Calculations on tetragonal BaCeO2Cl [P4mm] with DFT-HSE06 yield a computed E_gap of 2.39 eV. With DFT-HSE06, we obtain for rhombohedral YSbO3 [R3m] a computed E_gap of 4.77 eV.